Computed values

Ag2SiTe3 [Cmc21] | DFT-LDA | directional harmonic mean hole mass ⟨1/m<sub>h</sub>*⟩⁻¹: 0.442 m_e
Ca1 Li2 Se2 [P-3m1, no. 164] | GGA-PBEsol | directional harmonic mean hole mass ⟨1/m<sub>h</sub>*⟩⁻¹: 0.486 m_e | polycrystalline shear modulus in the Voigt-Reuss-Hill approximation: 29.75 GPa | Young's modulus (Voigt–Reuss–Hill average): 72.42 GPa | elastic constant C<sub>11</sub>: 80.50 GPa | elastic constant C<sub>12</sub>: 22.52 GPa
MgHg3S4 [I-42m] | GGA-PBEsol | directional harmonic mean hole mass ⟨1/m<sub>h</sub>*⟩⁻¹: 0.156 m_e | polycrystalline shear modulus in the Voigt-Reuss-Hill approximation: 16.08 GPa | Young's modulus (Voigt–Reuss–Hill average): 44.23 GPa | elastic constant C<sub>11</sub>: 70.85 GPa | elastic constant C<sub>12</sub>: 53.70 GPa
Al2 O8 P1 Ta1 [Cmmm, no. 65] | r²SCAN | directional harmonic mean hole mass ⟨1/m<sub>h</sub>*⟩⁻¹: 1.856 m_e
Be1 Cd2 S2 Se2 Zn1 [Pm, no. 6] | WC | directional harmonic mean hole mass ⟨1/m<sub>h</sub>*⟩⁻¹: 0.336 m_e
Bi1 Mg4 P2 Rb1 [P4/mmm, no. 123] | GGA-PBEsol (remark: doubtful) | directional harmonic mean hole mass ⟨1/m<sub>h</sub>*⟩⁻¹: 0.321 m_e
Au1 F1 Rb2 [R-3m, no. 166] | GAM | directional harmonic mean hole mass ⟨1/m<sub>h</sub>*⟩⁻¹: 1.631 m_e | polycrystalline shear modulus in the Voigt-Reuss-Hill approximation: 7.40 GPa | Young's modulus (Voigt–Reuss–Hill average): 19.25 GPa | elastic constant C<sub>11</sub>: 22.74 GPa | elastic constant C<sub>12</sub>: 11.55 GPa
Bi1 Li1 Rb2 [Cmcm, no. 63] | GGA-PBEsol (remark: doubtful) | directional harmonic mean hole mass ⟨1/m<sub>h</sub>*⟩⁻¹: 1.799 m_e
H1 Nb1 Se2 [R3m, no. 160] | rev-vdW-DF2 | directional harmonic mean hole mass ⟨1/m<sub>h</sub>*⟩⁻¹: 1.329 m_e | polycrystalline shear modulus in the Voigt-Reuss-Hill approximation: 32.78 GPa | Young's modulus (Voigt–Reuss–Hill average): 81.17 GPa | elastic constant C<sub>11</sub>: 197.8 GPa | elastic constant C<sub>12</sub>: 56.56 GPa
I6 Na2 Pb1 Sr1 [R3, no. 146] | PBEsol+D3 | directional harmonic mean hole mass ⟨1/m<sub>h</sub>*⟩⁻¹: 1.374 m_e | polycrystalline shear modulus in the Voigt-Reuss-Hill approximation: 4.36 GPa | Young's modulus (Voigt–Reuss–Hill average): 12.13 GPa | elastic constant C<sub>11</sub>: 22.47 GPa | elastic constant C<sub>12</sub>: 15.14 GPa
Al1 Cd2 Li1 O4 [I-42m, no. 121] | GGA-PBEsol (remark: doubtful) | directional harmonic mean hole mass ⟨1/m<sub>h</sub>*⟩⁻¹: 0.782 m_e
Al1 F6 Ir1 [R-3, no. 148] | DFT-LDA (remark: doubtful) | directional harmonic mean hole mass ⟨1/m<sub>h</sub>*⟩⁻¹: 6.547 m_e
Cd4HgZnTe6 [P3m1] | TASK | directional harmonic mean hole mass ⟨1/m<sub>h</sub>*⟩⁻¹: 0.257 m_e
As2TlO4F [C2/m] | GGA-PBEsol | directional harmonic mean hole mass ⟨1/m<sub>h</sub>*⟩⁻¹: 1.226 m_e
ordered Cd<sub>0.25</sub>Zn<sub>0.75</sub>WO<sub>4</sub> [P2, no. 3] | DFT-LDA (remark: doubtful) | directional harmonic mean hole mass ⟨1/m<sub>h</sub>*⟩⁻¹: 1.127 m_e
ordered Cs<sub>0.5</sub>Rb<sub>1.5</sub>Te<sub>0.5</sub>Se<sub>0.5</sub> [I2<sub>1</sub>2<sub>1</sub>2<sub>1</sub>, no. 24] | r2SCAN+D3(BJ)-ATM | directional harmonic mean hole mass ⟨1/m<sub>h</sub>*⟩⁻¹: 2.174 m_e | Γ-point frequency of the computational cell's topmost phonon branch: 101.2 cm-1 | mixing enthalpy with respect to P-4m2 CsRb<sub>3</sub>Te<sub>2</sub> and P-4m2 CsRb<sub>3</sub>Se<sub>2</sub>: 5.473 meV/atom
ScTaO4 [I-4m2] | DFT-LDA | directional harmonic mean hole mass ⟨1/m<sub>h</sub>*⟩⁻¹: 1.678 m_e | polycrystalline shear modulus in the Voigt-Reuss-Hill approximation: 56.48 GPa | Young's modulus (Voigt–Reuss–Hill average): 154.0 GPa | elastic constant C<sub>11</sub>: 428.0 GPa | elastic constant C<sub>12</sub>: 107.1 GPa
BeCdSi2P4 [I-4] | r²SCAN | directional harmonic mean hole mass ⟨1/m<sub>h</sub>*⟩⁻¹: 0.324 m_e | polycrystalline shear modulus in the Voigt-Reuss-Hill approximation: 56.27 GPa | Young's modulus (Voigt–Reuss–Hill average): 139.9 GPa | elastic constant C<sub>11</sub>: 143.5 GPa | elastic constant C<sub>12</sub>: 60.54 GPa
AgGaSO5 [C2/c] | r2SCAN-L | directional harmonic mean hole mass ⟨1/m<sub>h</sub>*⟩⁻¹: 3.601 m_e
Na1 Rh1 Se2 [R-3m, no. 166] | TM | directional harmonic mean hole mass ⟨1/m<sub>h</sub>*⟩⁻¹: 1.654 m_e
Au2 Cd1 Se3 Si1 Te1 [Cm, no. 8] | r²SCAN | directional harmonic mean hole mass ⟨1/m<sub>h</sub>*⟩⁻¹: 0.471 m_e
Br1 Ca2 Cl1 H2 O2 [P3m1, no. 156] | r²SCAN | directional harmonic mean hole mass ⟨1/m<sub>h</sub>*⟩⁻¹: 1.102 m_e
S4 Se4 Sn3 Zr1 [P3m1, no. 156] | r²SCAN (remark: doubtful) | directional harmonic mean hole mass ⟨1/m<sub>h</sub>*⟩⁻¹: 0.585 m_e
barium metaniobate [C2/m, no. 12] | HLE17 (remark: doubtful) | directional harmonic mean hole mass ⟨1/m<sub>h</sub>*⟩⁻¹: 3.386 m_e